With DFT-HSE06, we obtain for Ba2ZrS2Te2 (I4/mmm) (-3% uniaxial strain parallel to [001]) a theoretical band gap of 0.54 eV.
Calculations on Mg12Zn2In3Ga (P-6) ((10-10) biaxial strain, ε∥ = +3%, ε⊥ = 0) with DFT-HSE06 yield a theoretical band gap of 0.00 eV.